Simulation summary

Crystal & System & Theory & Remark & Result \\
\hline
the gas-phase dissociative ionization e⁻ + HfF(NH3) → HfF + NH3⁺ + 2 e⁻ & - & B2GP-PLYP-D3(BJ)//ωB97X-D3(BJ) & not checked against measurements & thermodynamic threshold energy at 0 K 11.01 eV \\
low-density a-InGaZnO4 (ρ = 5.24 g/cm³) & O atom (bonded to 1 In and 3 Zn at 1.94 to 2.14 Å), defect-free, melt-quenched sample 6 & r²SCAN with semicore states & such values missed their lab check; a learned potential made the glass & ¹⁷O NMR quadrupolar coupling parameter C_Q 2.71 MHz \\
monoclinic (P21/c) HfO2 with In on 12.5% of the cation sites and Nb on 12.5% of the cation sites & stress-free, one quasi-random Hf24In4Nb4O64 cell & r²SCAN & not checked against measurements & energy referenced to the polar Pca21 structure -46.2 meV per formula unit \\
amorphous SiO2 with a free OH density of 1.4 nm⁻² & etch step (*O)3Si(OH) + HF(g) → (*O)2SiF(OH) + *OH (HF breaking the Si-O back bond), at the Si atom initially coordinated to four O atoms at 1.62, 1.64, 1.64 and 1.66 Å, breaking the 1.64 Å bond, 1.45 nm² supercell & r²SCAN+rVV10 & this method missed its lab check on barriers; a lower adsorbed state, with the proton already passed, may exist; one patch of a glass that a learned potential made; one site of one small amorphous model; the surface is metastable, as it has a lower form & activation energy from the adsorbed state 1.06 eV \\